{"formula": "double perovskite Sr₂AlTaO₆", "xc": "HSE06", "formation energy from the elements [eV atom⁻¹]": -3.17}
{"formula": "InSnBr₃", "sg": "R3c", "xc": "r²SCAN+rVV10", "formation energy from the elements [eV atom⁻¹]": -0.76}
{"formula": "LiCrVO₄", "sg": "P2/m", "xc": "r²SCAN+U", "formation energy from the elements [eV atom⁻¹]": -2.31}
{"formula": "ZrFeBe₂", "sg": "R3̄m", "xc": "r²SCAN", "formation energy from the elements [eV atom⁻¹]": -0.12}
{"formula": "KPt₃P", "sg": "P4/nmm", "xc": "r²SCAN", "formation energy from the elements [eV atom⁻¹]": -0.44}
{"formula": "SrSiB₂O₆", "sg": "P1", "xc": "r²SCAN", "formation energy from the elements [eV atom⁻¹]": -2.92}
{"formula": "Sr₂ZnWO₆", "sg": "C2/m", "xc": "HSE06", "formation energy from the elements [eV atom⁻¹]": -2.50}
{"formula": "SrYbSb", "sg": "I4/mmm", "xc": "r²SCAN", "formation energy from the elements [eV atom⁻¹]": -1.09}